According to r2SCAN meta-GGA, LiOs2B in P63/mmc has a shear modulus of elasticity of 33 GPa and a Young's modulus of elasticity of 92 GPa.